Q: What does r²SCAN+U and HSE06 give for MoCrGaO6 [No. 102]?
A: The maximum squared thickness-shear coupling factor is 1.0 %, the largest effective transverse piezoelectric coefficient of a clamped film is 0.59 C m⁻² and the maximum piezoelectric energy-harvesting figure of merit (FOM) is 1.5 GPa.

Q: What does r2SCAN give for Co5Nb4As5 [No. 82]?
A: The maximum squared thickness-shear coupling factor is 0.3 %, the largest effective transverse piezoelectric coefficient of a clamped film is 0.27 C m⁻² and the maximum piezoelectric energy-harvesting figure of merit (FOM) is 0.29 GPa.

Q: What does r2SCAN give for Cu2B2Se3S [No. 5]?
A: The maximum squared thickness-shear coupling factor is 0.4 %, the largest effective transverse piezoelectric coefficient of a clamped film is 0.25 C m⁻² and the maximum piezoelectric energy-harvesting figure of merit (FOM) is 0.7 GPa.

Task: estimate the r2SCAN result for ZrCu4Se4 [No. 121].
Answer: maximum squared thickness-shear coupling factor 0.1 %, largest effective transverse piezoelectric coefficient of a clamped film 0.10 C m⁻² and maximum piezoelectric energy-harvesting figure of merit (FOM) 0.11 GPa

Task: estimate the r²SCAN+rVV10 and r²SCAN result for AlGaSe3 [No. 9].
Answer: maximum squared thickness-shear coupling factor 0.5 %, largest effective transverse piezoelectric coefficient of a clamped film 0.15 C m⁻² and maximum piezoelectric energy-harvesting figure of merit (FOM) 0.28 GPa

Q: What does r²SCAN+rVV10 and r²SCAN give for orthorhombic digallium triselenide?
A: The maximum squared thickness-shear coupling factor is 2.0 %, the largest effective transverse piezoelectric coefficient of a clamped film is 0.17 C m⁻² and the maximum piezoelectric energy-harvesting figure of merit (FOM) is 0.3 GPa.

Q: What does r2SCAN give for huntite-type thulium aluminum borate?
A: The maximum squared thickness-shear coupling factor is 9.5 %, the largest effective transverse piezoelectric coefficient of a clamped film is 1.45 C m⁻² and the maximum piezoelectric energy-harvesting figure of merit (FOM) is 24.2 GPa.

Q: What does r²SCAN+rVV10 and r²SCAN give for AlInAg2Te4 [No. 82]?
A: The maximum squared thickness-shear coupling factor is 0.9 %, the largest effective transverse piezoelectric coefficient of a clamped film is 0.14 C m⁻² and the maximum piezoelectric energy-harvesting figure of merit (FOM) is 0.2 GPa.

Task: estimate the r2SCAN result for ZrZnCu2S4 [No. 121].
Answer: maximum squared thickness-shear coupling factor 0.8 %, largest effective transverse piezoelectric coefficient of a clamped film 0.18 C m⁻² and maximum piezoelectric energy-harvesting figure of merit (FOM) 0.31 GPa

Task: estimate the r²SCAN+rVV10 and r²SCAN result for BeZnTe2 [No. 115].
Answer: maximum squared thickness-shear coupling factor 0.4 %, largest effective transverse piezoelectric coefficient of a clamped film 0.12 C m⁻² and maximum piezoelectric energy-harvesting figure of merit (FOM) 0.18 GPa

Task: estimate the r2SCAN result for Mg4B6O13 [No. 217].
Answer: maximum squared thickness-shear coupling factor 0.3 %, largest effective transverse piezoelectric coefficient of a clamped film 0.14 C m⁻² and maximum piezoelectric energy-harvesting figure of merit (FOM) 0.32 GPa

Q: What does r2SCAN give for Al3K4Si3O12Cl [No. 218]?
A: The maximum squared thickness-shear coupling factor is 0.0 %, the largest effective transverse piezoelectric coefficient of a clamped film is 0.01 C m⁻² and the maximum piezoelectric energy-harvesting figure of merit (FOM) is 0 GPa.

Q: What does r2SCAN give for IrBiSe [No. 198]?
A: The maximum squared thickness-shear coupling factor is 0.1 %, the largest effective transverse piezoelectric coefficient of a clamped film is 0.12 C m⁻² and the maximum piezoelectric energy-harvesting figure of merit (FOM) is 0.1 GPa.

Task: estimate the r2SCAN result for Hf2TiPd4Sb4 [I-42m].
Answer: maximum squared thickness-shear coupling factor 0.0 %, largest effective transverse piezoelectric coefficient of a clamped film 0.05 C m⁻² and maximum piezoelectric energy-harvesting figure of merit (FOM) 0.01 GPa

Task: estimate the r²SCAN+rVV10 and r²SCAN result for MgSr2Sb2 [No. 36].
Answer: maximum squared thickness-shear coupling factor 10.8 %, largest effective transverse piezoelectric coefficient of a clamped film 0.76 C m⁻² and maximum piezoelectric energy-harvesting figure of merit (FOM) 4.2 GPa

Q: What does r²SCAN+rVV10 and r²SCAN give for wurtzite GaSb [P63mc]?
A: The maximum squared thickness-shear coupling factor is 0.3 %, the largest effective transverse piezoelectric coefficient of a clamped film is 0.15 C m⁻² and the maximum piezoelectric energy-harvesting figure of merit (FOM) is 0.16 GPa.

Q: What does r2SCAN give for Ca2TiO9P2 [No. 9]?
A: The maximum squared thickness-shear coupling factor is 3.5 %, the largest effective transverse piezoelectric coefficient of a clamped film is 0.75 C m⁻² and the maximum piezoelectric energy-harvesting figure of merit (FOM) is 2.7 GPa.

Q: What does r2SCAN give for ZnCdSeS [No. 156]?
A: The maximum squared thickness-shear coupling factor is 2.2 %, the largest effective transverse piezoelectric coefficient of a clamped film is 0.27 C m⁻² and the maximum piezoelectric energy-harvesting figure of merit (FOM) is 0.91 GPa.

Task: estimate the r2SCAN result for Al5As3S3 [Pmm2].
Answer: maximum squared thickness-shear coupling factor 2.1 %, largest effective transverse piezoelectric coefficient of a clamped film 0.22 C m⁻² and maximum piezoelectric energy-harvesting figure of merit (FOM) 0.64 GPa

Task: estimate the r²SCAN+rVV10 and r²SCAN result for Cd2Mg2TeSe3 [No. 5].
Answer: maximum squared thickness-shear coupling factor 2.7 %, largest effective transverse piezoelectric coefficient of a clamped film 0.24 C m⁻² and maximum piezoelectric energy-harvesting figure of merit (FOM) 0.8 GPa

Task: estimate the r²SCAN+U and HSE06 result for TiCr2ZnO6 [No. 146].
Answer: maximum squared thickness-shear coupling factor 8.4 %, largest effective transverse piezoelectric coefficient of a clamped film 1.05 C m⁻² and maximum piezoelectric energy-harvesting figure of merit (FOM) 8.0 GPa

Task: estimate the r2SCAN result for half-Heusler PdYSb.
Answer: maximum squared thickness-shear coupling factor 1.4 %, largest effective transverse piezoelectric coefficient of a clamped film 0.37 C m⁻² and maximum piezoelectric energy-harvesting figure of merit (FOM) 0.83 GPa

Task: estimate the r2SCAN result for cadmium diphosphide [No. 98].
Answer: maximum squared thickness-shear coupling factor 0.7 %, largest effective transverse piezoelectric coefficient of a clamped film 0.28 C m⁻² and maximum piezoelectric energy-harvesting figure of merit (FOM) 0.7 GPa

Task: estimate the r²SCAN and PBEsol+U result for Sr6FeC2N7 [No. 18].
Answer: maximum squared thickness-shear coupling factor 4.5 %, largest effective transverse piezoelectric coefficient of a clamped film 0.50 C m⁻² and maximum piezoelectric energy-harvesting figure of merit (FOM) 1.8 GPa